First-principles data

Compound & Symmetry & Case & Functional & Remark & Result \\
\hline
ScCr2Te4 & C2/m & (001) surface, 18.4 Å film & PBEsol+DMFT & - & largest lasting magnetic moment of any d shell in the paramagnetic regime 4.294 μ_B; max. d-shell μ_inst 4.383 μ_B \\
chromium tungsten nitride CrWN2 & No. 8 & Nb replacing W, 1 in 8 & PBEsol+DMFT & - & largest lasting magnetic moment of any d shell in the paramagnetic regime 2.444 μ_B; max. d-shell μ_inst 2.846 μ_B \\
infinite-layer LaNiO2 & - & Ga replacing Ni, 1 in 8 & PBEsol+DMFT & - & largest lasting magnetic moment of any d shell in the paramagnetic regime 0.892 μ_B; max. d-shell μ_inst 1.104 μ_B \\
zirconium nickel arsenide ZrNi5As & No. 123 & - & PBEsol+DMFT & - & largest lasting magnetic moment of any d shell in the paramagnetic regime 0.051 μ_B; max. d-shell μ_inst 1.022 μ_B \\
1T-VS2 & No. 164 & Al replacing vanadium, 25% Al & PBEsol+DMFT & - & largest lasting magnetic moment of any d shell in the paramagnetic regime 0.478 μ_B; max. d-shell μ_inst 1.810 μ_B \\
intermetallic Mg4Rh2Ag3 & No. 164 & - & PBEsol+DMFT & - & largest lasting magnetic moment of any d shell in the paramagnetic regime 0.029 μ_B; max. d-shell μ_inst 0.936 μ_B; quasiparticle mass enhancement factor m*/m_b 1.046 \\
Fe7Al2 & P-3m1 & neutral Fe vacancy (next to 8 Fe), 36-atom cell & PBEsol+DMFT & - & largest lasting magnetic moment of any d shell in the paramagnetic regime 2.222 μ_B; max. d-shell μ_inst 2.546 μ_B \\
(001) Ti2CrCN2 surface & No. 71 & 13.3 Å film & PBEsol+DMFT & - & largest lasting magnetic moment of any d shell in the paramagnetic regime 2.204 μ_B; max. d-shell μ_inst 2.668 μ_B \\
zirconium molybdenum silicide Zr3MoSi2 & No. 26 & - & PBEsol+DMFT & - & largest lasting magnetic moment of any d shell in the paramagnetic regime 0.095 μ_B; max. d-shell μ_inst 1.773 μ_B \\
strontium tantalum niobium oxide SrTa2Nb2O6 & No. 123 & - & PBEsol+DMFT & - & largest lasting magnetic moment of any d shell in the paramagnetic regime 0.000 μ_B; max. d-shell μ_inst 1.538 μ_B \\
hafnium tantalum vanadium sulfide HfTaV2S8 & No. 10 & two-dimensional crystal, 2 layers & PBEsol+DMFT & - & largest lasting magnetic moment of any d shell in the paramagnetic regime 1.193 μ_B; max. d-shell μ_inst 2.039 μ_B; quasiparticle mass enhancement factor m*/m_b 2.092 \\
GeSe2 & No. 122 & Ti replacing Ge, 1 in 16 & PBEsol+DMFT & - & largest lasting magnetic moment of any d shell in the paramagnetic regime 0.000 μ_B; max. d-shell μ_inst 1.438 μ_B \\
epsilon-TiO & - & - & PBEsol+DMFT & - & largest lasting magnetic moment of any d shell in the paramagnetic regime 0.046 μ_B; max. d-shell μ_inst 1.476 μ_B \\
calcium palladium nickel arsenide Ca2PdNi3As4 & No. 115 & neutral Ni vacancy (4-fold site), 30-atom cell & PBEsol+DMFT & - & largest lasting magnetic moment of any d shell in the paramagnetic regime 0.123 μ_B; max. d-shell μ_inst 1.013 μ_B \\
Co3CuAl2 & P4mm & neutral Al vacancy (next to 4 Al, 9 Co and 1 Cu), 24-atom cell & PBEsol+DMFT & - & largest lasting magnetic moment of any d shell in the paramagnetic regime 0.698 μ_B; max. d-shell μ_inst 1.538 μ_B \\
Rh2Ga2Ge & P-3m1 & neutral Rh-on-Ge antisite, 30-atom cell & PBEsol+DMFT & - & largest lasting magnetic moment of any d shell in the paramagnetic regime 0.152 μ_B; max. d-shell μ_inst 1.246 μ_B \\
Mo3VS3Se5 & P3m1 & Fe substituting for Mo (site 1 of 3), 1 in 9 & PBEsol+DMFT & - & largest lasting magnetic moment of any d shell in the paramagnetic regime 0.801 μ_B; max. d-shell μ_inst 1.893 μ_B \\
intermetallic Fe5Al8 & No. 217 & Sb replacing Al (12-fold site), 1 in 16 & PBEsol+DMFT & - & largest lasting magnetic moment of any d shell in the paramagnetic regime 1.125 μ_B; max. d-shell μ_inst 1.974 μ_B \\
intermetallic ScTiIr & No. 157 & neutral Ir vacancy (9-fold site), 27-atom cell & PBEsol+DMFT & - & largest lasting magnetic moment of any d shell in the paramagnetic regime 0.238 μ_B; max. d-shell μ_inst 1.651 μ_B \\
beryllium lanthanum chromium sulfide BeLa3CrS7 & No. 173 & neutral S vacancy (site 3 of 3), 24-atom cell & PBEsol+DMFT & not the ground state & largest lasting magnetic moment of any d shell in the paramagnetic regime 3.912 μ_B; max. d-shell μ_inst 4.022 μ_B \\
barium iron silicide BaFeSi3 & No. 107 & neutral Fe vacancy, 25-atom cell & PBEsol+DMFT & - & largest lasting magnetic moment of any d shell in the paramagnetic regime 0.324 μ_B; max. d-shell μ_inst 1.688 μ_B \\
zirconium cobalt sulfide Zr2CoS4 & No. 8 & P replacing S (site 4 of 4), 25% P & PBEsol+DMFT & - & largest lasting magnetic moment of any d shell in the paramagnetic regime 1.755 μ_B; max. d-shell μ_inst 1.931 μ_B \\
L12 MnNi3 & Pm-3m & Sn substituting for Mn, 12.5% Sn & PBEsol+DMFT & - & largest lasting magnetic moment of any d shell in the paramagnetic regime 3.512 μ_B; max. d-shell μ_inst 3.677 μ_B \\
CuClI & C2/m & sheet, 1 layer & PBEsol+DMFT & - & largest lasting magnetic moment of any d shell in the paramagnetic regime 0.036 μ_B; max. d-shell μ_inst 0.309 μ_B; quasiparticle mass enhancement factor m*/m_b 1.006 \\